Simulation summary

## Nb in place of Ti at the 180° domain wall on (100) in tetragonal BaTiO3, with a and b clamped to SrTiO3, charge +1, defect at (0.5, 0.5, 0.5) of the non-polar parent's cell, one defect per 65 Å² of wall
HSE06 on r2SCAN+rVV10 geometries results
remark: not checked against measurements; uncorrected for its images' field, which can attract the wall
defect-to-DW binding energy (positive means attraction): 0.001 eV
absolute difference in defect energy between the two domains: 0.001 eV

## Al in place of Hf paired with a vacancy of O at the 180° domain wall on (100) in polar orthorhombic (Pca21) HfO2, with the tetragonal pattern reversed and the polar layers in register, charge +1, defect at (0, 0, 0) and (0.25, -0.25, 0.25) of the non-polar parent's cell, 3-fold O site, one defect per 51 Å² of wall
HSE06 on r2SCAN+rVV10 geometries results
remark: not checked against measurements; the defect changes its form as the wall passes; a layer can be half reversed, so the wall's places are only nominal; the wall slides freely from some places; the wall is held partway through a step, so it depends on the defects' spacing; uncorrected for its images' field, which can attract the wall
defect-to-DW binding energy (positive means attraction): 1.139 eV